Simulation summary

[transition-state theory on rev-vdW-DF2//r²SCAN+rVV10] amorphous SiO2 with 4.1 OH per nm², HfCl4 adsorbed on a full inhibitor layer of butyltrihydroxysilane (bound by Si(nBu)(OH)3 + H* → SiC4H11O2* + H2O; 2.8 per nm²), less one molecule per cell,, 1.45 nm² cell (remark: not checked against measurements; one patch of a glass that a learned potential made; the slab has a lower form; with estimated vibrations): Arrhenius activation energy for molecular desorption (250 °C) = 1.43 eV, log10 of the rate coefficient for molecular desorption in s⁻¹ at 150 °C = 1.4, log10 of the rate coefficient for molecular desorption in s⁻¹ at 250 °C = 4.6, log10 of the rate coefficient for molecular desorption in s⁻¹ at 350 °C = 6.8
[transition-state theory on HSE06-D3(BJ)//r²SCAN+rVV10] amorphous Si3N4 with 4.3 NH2 and 4.3 NH per nm², bis(ethylcyclopentadienyl)ruthenium adsorbed on a full inhibitor layer of 2,2,6,6-tetramethyl-3,5-heptanedione (enol) (bound by Hthd + NH2* → C11H19O2* + NH3; 1.7 per nm²), less one molecule per cell,, 1.16 nm² cell (remark: not checked against measurements; crowded by its periodic images; one patch of a glass that a learned potential made; the reference layer relaxed to a lower form; the slab has a lower form; with estimated vibrations): Arrhenius activation energy for molecular desorption (250 °C) = 0.95 eV, log10 of the rate coefficient for molecular desorption in s⁻¹ at 150 °C = 6.9, log10 of the rate coefficient for molecular desorption in s⁻¹ at 250 °C = 9.1, log10 of the rate coefficient for molecular desorption in s⁻¹ at 350 °C = 10.5